Simulation summary

1. Fr2NaTlI6 (Fm-3m): HSE06 theoretical minimum direct band gap 0.64 eV, theoretical band gap with SOC 0.48 eV, theoretical lowest direct energy gap with spin–orbit effects 0.48 eV
2. TlPbAcBr6 (P42nm): r2SCAN+rVV10 theoretical minimum direct band gap 3.74 eV, theoretical band gap with SOC 2.92 eV